Calculated properties

ordered Sn0.375Si0.125Ge0.5 (P-43m), gallium incorporated on the tin sublattice, site fraction 1/12 / LDA (remark: doubtful) / density of states within about 0.4 eV of the Fermi level 0.135 states/eV per atom
indium gallium sulfide InGaS3 (R3c), (11-20)-oriented surface, 9.5 Å slab / PBEsol / electron affinity 5.39 eV
lutetium sulfide LuS (P63/mmc), (10-10)-oriented surface, 15.7 Å slab / BLYP (remark: doubtful: it includes the strain energy of another functional's geometry) / surface energy 0.62 J/m²
diamond cubic Si (Fd-3m), (110)-oriented surface, slab thickness 5.8 Å, H-passivated / WC / computed smallest direct gap 1.389 eV; vs experimental value: bulk Si (Fd-3m): smallest direct gap 3.4 eV (298 K, at Γ)
Y4CdAs4S (R3m), (11-20)-oriented surface, 4.5 Å slab / LDA / ionization energy 4.94 eV
Al5P2As3 (I-4m2), (100) surface, 4.0 Å film / HSE06 / computed smallest direct gap 2.918 eV
RbH2CdOI3 (Cc), nitrogen incorporated on the oxygen sublattice, site fraction 1/4 / HSE06@PBE / computed widest gap near the Fermi level 2.999 eV / computed gap between filled and empty levels 2.999 eV / net spin moment of the cell 1 μB / largest spin moment on one atom 0.278 μB
GaBP2 (P3m1) / PET-MAD-S 1.6 (machine-learned potential) / elastic constant C44 69.64 GPa / Poisson's ratio (Hill average) 0.210 / Vickers hardness (empirical estimate) 12.19 GPa / longitudinal speed of sound in a polycrystal 7.646 km/s / transverse speed of sound in a polycrystal 4.633 km/s / elastic Debye temperature 608.4 K